compound, space group, case, method, remark, surface energy [J/m2]
GaAl2V3O12, I-4, (100) surface, r²SCAN, perhaps lowered by a distortion, 0.88
Cd3Sb2S, P-6m2, (11-21) surface, r2SCAN+rVV10, perhaps lowered by a distortion, 0.37